Computed values

r²SCAN predicts that PdSnSe in P2_13 has a total DOS at the Fermi energy calculated with SOC of 0.11 per eV per atom.
r²SCAN gives WFe3Ir4 in C2/m a total DOS at the Fermi energy calculated with SOC of 0.63 per eV per atom and a cohesion energy calculated with SO coupling of 6.04 eV per atom.
r²SCAN predicts that MgAg2Sb in P4/mmm has a total DOS at the Fermi energy calculated with SOC of 0.22 per eV per atom.
r²SCAN gives WFeRh2 in P4/mmm a total DOS at the Fermi energy calculated with SOC of 0.42 per eV per atom and a cohesion energy calculated with SO coupling of 5.78 eV per atom.
r²SCAN predicts that CrRh4Pt in Pmmm has a total DOS at the Fermi energy calculated with SOC of 1.15 per eV per atom and a cohesion energy calculated with SO coupling of 5.03 eV per atom.
r²SCAN predicts that MgSn3 in Pm-3m has a total DOS at the Fermi energy calculated with SOC of 0.34 per eV per atom.
r²SCAN gives Ni12ZnSb3 in P4/mmm a total DOS at the Fermi energy calculated with SOC of 0.63 per eV per atom.
r2SCAN+rVV10 gives BaPd2Bi2 in P4/nmm a total DOS at the Fermi energy calculated with SOC of 0.52 per eV per atom.
r²SCAN predicts that La3IrSi3 in C2/m has a total DOS at the Fermi energy calculated with SOC of 0.58 per eV per atom and a cohesion energy calculated with SO coupling of 5.44 eV per atom.
r²SCAN gives Ba8NiAgAu2 in P2/m a total DOS at the Fermi energy calculated with SOC of 0.80 per eV per atom.
r²SCAN gives ZrPd5Au2 in Pbam a total DOS at the Fermi energy calculated with SOC of 0.28 per eV per atom.
r²SCAN gives RuSn4 in I4/mmm a total DOS at the Fermi energy calculated with SOC of 0.45 per eV per atom.
r²SCAN predicts that La2Y2Pt3 in I213 has a total DOS at the Fermi energy calculated with SOC of 0.67 per eV per atom and a cohesion energy calculated with SO coupling of 5.58 eV per atom.
r²SCAN gives Li2IrSi3 in P63/mmc a total DOS at the Fermi energy calculated with SOC of 0.26 per eV per atom and a cohesion energy calculated with SO coupling of 4.42 eV per atom.
r²SCAN predicts that MgRhAuZn in Pmmm has a total DOS at the Fermi energy calculated with SOC of 0.23 per eV per atom.
r²SCAN gives Hf2CuSi4 in Cmcm a total DOS at the Fermi energy calculated with SOC of 0.25 per eV per atom and a cohesion energy calculated with SO coupling of 5.45 eV per atom.